DFT results

Task: estimate the PBEsol ΔSCF on r2SCAN+rVV10 geometries result for a C atom (in C10H24MoN3; bonded to 3 H and N; one of 2 alike) of the adsorbed product of the step Si-H* + Mo(NtBu)2(NMe2)2 → Si-Mo(NtBu)2(NMe2)* + HNMe2 on Si(100)-(2×1), with one H on each dimer atom (coverage 0.85 per nm²) (remark: not checked against measurements; the product may have lower forms).
Answer: core-level C 1s binding-energy shift (relative to C bonded to 3 H and N in gaseous Mo(NtBu)2(NMe2)2) -0.14 eV

Task: estimate the HSE06 ΔSCF on r2SCAN+rVV10 geometries result for a C atom (bonded to 2 C and N) of intact adsorbed aniline on amino-functionalized (001) facet of monoclinic-phase HfO2, carrying 3.8 NH2 bridges and 3.8 OH bridges per nm² (coverage = 0.95/nm2) (remark: not checked against measurements; the surface is metastable, as it has a lower form).
Answer: core-level C 1s binding-energy shift (relative to C bonded to N and 2 C in gaseous aniline) -0.67 eV

Task: estimate the HSE06 ΔSCF on r2SCAN geometries result for C on O's site in alpha-quartz SiO2 in P3221 (charge -2, atom: C with 3 Si at 1.75 to 1.78 Å, part of the defect) (remark: such values missed their lab check).
Answer: core-level C 1s binding-energy shift (relative to C on Si's site at charge 0) -12.51 eV

Q: What does r2SCAN ΔSCF on r2SCAN+rVV10 geometries give for a C atom (bonded to 3 H and C; one of 4 alike) of intact adsorbed Zr(NEtMe)4 on clean Si-Co-Si trilayer-terminated CoSi2(111) (coverage = 0.91/nm2) (remark: not checked against measurements)?
A: The core-level C 1s binding-energy shift (relative to C bonded to 3 H and C in gaseous Zr(NEtMe)4, after adding the adsorbate-free surface's work function) is 0.26 eV, the initial-state part of the C 1s shift (relative to C bonded to 3 H and C in gaseous Zr(NEtMe)4, after adding the adsorbate-free surface's work function) is 2.00 eV and the final-state (screening) part of the C 1s shift (relative to C bonded to 3 H and C in gaseous Zr(NEtMe)4, after adding the adsorbate-free surface's work function) is -1.74 eV.

Q: What does r2SCAN ΔSCF give for a complex of a C atom occupying a Si lattice site and interstitial H (C_Si–H_i) in beta-silicon nitride in P63/m (charge -3, atom: C with 1 H at 1.07 Å, 2 N at 1.51 to 1.53 Å and 1 Si at 2.00 Å, part of the defect) (remark: such values missed their lab check)?
A: The core-level C 1s binding-energy shift (relative to C on Si's site at charge 0) is -6.37 eV, the initial-state part of the C 1s shift (relative to C on Si's site at charge 0) is -6.51 eV and the final-state (screening) part of the C 1s shift (relative to C on Si's site at charge 0) is 0.14 eV.

Q: What does PBEsol ΔSCF on r2SCAN+rVV10 geometries give for a C atom (bonded to 3 H and Al; one of 2 alike) of intact adsorbed AlMe3 on clean (100) surface of MgO (coverage = 0.71/nm2) (remark: not checked against measurements)?
A: The core-level C 1s binding-energy shift (relative to C bonded to 3 H and Al in gaseous AlMe3) is -1.66 eV.

Task: estimate the PBEsol ΔSCF on r2SCAN+rVV10 geometries result for a C atom (bonded to 3 H and C; one of 4 alike) of intact adsorbed SiH3(NiPr2) on clean Ru(0001) (coverage = 0.99/nm2) (remark: not checked against measurements; at best metastable, as a reacted form is lower).
Answer: core-level C 1s binding-energy shift (relative to C bonded to 3 H and C in gaseous SiH3(NiPr2), after adding the adsorbate-free surface's work function) -1.13 eV

Task: estimate the HSE06 ΔSCF on r2SCAN+rVV10 geometries result for a C atom (in C2H5S; bonded to 2 H, C and S) of the adsorbed product of the step OH* + EtSH → SEt* + H2O on hydroxylated anatase TiO2 (001) facet with 4.7 singly coordinated OH groups per nm² (coverage = 0.78/nm2) (remark: not checked against measurements; the real surface's full reconstruction is left out; the product may have lower forms).
Answer: core-level C 1s binding-energy shift (relative to C bonded to 2 H, C and S in gaseous EtSH) -1.14 eV

Task: estimate the PBEsol ΔSCF on r2SCAN+rVV10 geometries result for a C atom (in C12H31N4W; bonded to 3 H and N; 0.9 Å above the adsorbate-free surface's top heavy atom) of reacted W(NtBu)2(NMe2)2 (turned into C12H31N4W (with H from the slab, on O)) on OH-terminated amorphous Al2O3 (7.2 OH nm⁻²) (coverage = 0.45/nm2) (remark: not checked against measurements; one small patch, and a learned potential made the glass; the surface is metastable, as it has a lower form; other products may be lower).
Answer: core-level C 1s binding-energy shift (relative to C bonded to 3 H and N in gaseous W(NtBu)2(NMe2)2) 0.58 eV

Task: estimate the PBEsol ΔSCF on r2SCAN+rVV10 geometries result for a C atom (in C2H5S; bonded to 3 H and C) of the adsorbed product of the step EtSH → SEt* + H* (EtSH dissociates at a bond to H) on bare W(110) (coverage 0.88 per nm²) (remark: not checked against measurements; the product may have lower forms).
Answer: core-level C 1s binding-energy shift (relative to C bonded to 3 H and C in gaseous EtSH, after adding the adsorbate-free surface's work function) -0.98 eV

Q: What does HSE06 ΔSCF on r2SCAN geometries give for a complex of a Si-on-C antisite and interstitial N (Si_C–N_i) in 4H-silicon carbide in P63mc (4H polytype, charge +1, on the C site with 4 Si at 1.88 to 1.90 Å, atom: C with 5 Si at 1.95 to 2.10 Å, 2.1 Å from the defect) (remark: such values missed their lab check)?
A: The core-level C 1s binding-energy shift (relative to the same site in the perfect crystal) is 1.65 eV and the core-level C 1s binding-energy shift (relative to the mean over C's sites in the perfect crystal) is 1.62 eV.

Task: estimate the RPBE ΔSCF on r2SCAN+rVV10 geometries result for a C atom (in C12H11Mo; bonded to 2 C, and to 3 Mo of the surface) of reacted Mo(C6H6)2 (split into C12H11Mo (on Mo) and H (on Mo)) on clean Mo(110) (coverage = 0.89/nm2) (remark: not checked against measurements; other products may be lower).
Answer: core-level C 1s binding-energy shift (relative to C bonded to H, 2 C and Mo in gaseous Mo(C6H6)2, after adding the adsorbate-free surface's work function) -1.84 eV